First-principles data

formula; system; method; d_Ge-Si (new bond, product state) [Å]; d_H-Si (new bond, product state) [Å]
Si(100) (2×1) reconstructed surface with every dimer atom capped by one Cl; reaction Ge2H6 → GeH2(GeH3)* + H* (opening one of the surface's Si-Si bonds), 1.18 nm² cell; r2SCAN+rVV10; 2.37; 1.50